Simulation summary

| Compound | Symmetry | Functional | Lowest optical phonon at the zone centre (negative if imaginary) [cm⁻¹] | Mean lattice thermal conductivity at 300 K [W/(m K)] | Lattice thermal conductivity across the c axis at 300 K [W/(m K)] | Lattice thermal conductivity along the c axis at 300 K [W/(m K)] | Mean lattice thermal conductivity at 300 K with a single isotope of each element [W/(m K)] |
|---|---|---|---|---|---|---|---|
| Cu2AlTlSe4 | I-4 | PBEsol | 52.78 | 3.777 | 3.931 | 3.468 | 3.800 |